Simulation summary

β-Si₃N₄, complex of B incorporated on the Si sublattice and an interstitial H atom, in its lowest form at each charge / DFT-HSE06 (remark: the pair may not be bound; not checked against measurements) / lowest principal elastic dipole moment at charge -2 and E_F = E_v (positive sign: defect expands the lattice) -8.1 eV / P_2 (principal elastic dipole components ordered P_1 ≤ P_2 ≤ P_3, positive = expansive), q = -2, E_F = E_VBM -0.9 eV / highest principal component of the elastic dipole tensor, P_max (charge state -2, Fermi level at the valence band maximum, positive for expansion of the host) 6.3 eV
tetragonal rutile SnO₂, complex of F incorporated on the O sublattice and a vacant O site, in its lowest form at each charge / DFT-r2SCAN (remark: the pair may not be bound; not checked against measurements) / lowest principal elastic dipole moment at charge +3 and E_F = E_v (positive sign: defect expands the lattice) -12.7 eV / P_2 (principal elastic dipole components ordered P_1 ≤ P_2 ≤ P_3, positive = expansive), q = +3, E_F = E_VBM 9.3 eV / highest principal component of the elastic dipole tensor, P_max (charge state +3, Fermi level at the valence band maximum, positive for expansion of the host) 15.0 eV